* Sr2CoH6 (Fm-3m), Sb substituting for Sr, 1 in 8: GGA-PBE density of states within about 0.4 eV of the Fermi level 0.123 states/eV per atom
* Hf2ZrC3 (10-10) (P-3m1), 11.4-Å-thick slab: PET-OMat-S (machine-learned potential) surface energy 3.56 J/m²